DFT results

Crystal & Space group & System & Theory & Ionization potential [eV] & measured \\
\hline
(100)-oriented beta-selenium dioxide surface & - & half a layer of SeO termination above O, from the bulk band edges & r²SCAN+rVV10 & 7.4 & - \\
(10-110)-oriented barium cyanate surface & R-3c, #167 & O termination above N, from the bulk band edges & r2SCAN meta-GGA & 6.2 & - \\
(100)-oriented silver tetrafluoroborate surface & Pnma, #62 & F termination above Ag, from the bulk band edges & HSE06 hybrid DFT & 8.3 & - \\
TiP2O6F2 & P-3m1 & (0001) surface, ending in F over P, from the bulk band edges & r²SCAN+rVV10 & 8.2 & - \\
(010)-oriented Cu6Zn3Sn3Se4S8 surface & Cm, #8 & Cu6S6 termination above Zn3Sn3Se4S2, from the bulk band edges & r2SCAN meta-GGA & 5.6 & - \\
(001)-oriented Al2BiAs surface & I-42d, #122 & half a layer of Al termination above BiAs, from the bulk band edges & HSE06 hybrid DFT & 5.3 & - \\
(001)-oriented Cs2PSe5 surface & P-1, #2 & Se termination above Cs, from the bulk band edges & r²SCAN+rVV10 & 4.3 & - \\
Ta2W2O11 & R-3m & (0001) surface, ending in O over W, from the bulk band edges & r²SCAN+rVV10 & 9.3 & - \\
(100)-oriented aluminum nitride surface & P42/mnm, #136 & AlN termination above AlN, from the bulk band edges & r2SCAN meta-GGA & 6.1 & AlN (P63mc): ionisation energy = 9.5 eV (air-exposed epitaxial film, unchanged after sputter and anneal, synchrotron ARUPS) \\
(001)-oriented CaRuO4 surface & Pbcn, #60 & O termination above O, from the bulk band edges & r2SCAN meta-GGA & 6.3 & - \\
(101)-oriented Rb2Cu2TiS4 surface & P42/mcm, #132 & S termination above S, from the bulk band edges & HSE06 hybrid DFT & 5.2 & - \\
(11-20)-oriented Na2UF6 surface & P-3, #147 & half a layer of F termination above half a layer of F and F, from the bulk band edges & HSE06 hybrid DFT & 7.1 & - \\
(100)-oriented GeSeS surface & P21/c, #14 & SeS termination above Ge, from the bulk band edges & HSE06 hybrid DFT & 6.5 & - \\
(010)-oriented Zn2MnTe3 surface & Cc, #9 & ZnMnTe2 termination above Zn2Te2, from the bulk band edges & HSE06 hybrid DFT & 5.8 & - \\
(101)-oriented melilite-type Ba2CoSi2O7 surface & - & O (out of SiO3) termination above Ba, SiO2 (out of SiO3) and Co, from the bulk band edges & r²SCAN+U & 4.7 & - \\